crystal, space group, functional, theoretical density [g/cc], formation energy ΔE_cp relative to the most competing phases [meV atom⁻¹], cohesive energy E_c [eV atom⁻¹], expt.
Mg2C3, C2/m, r2SCAN, 2.59, 112, 5.14, "density 2.58 g/cm³ (β, monoclinic)"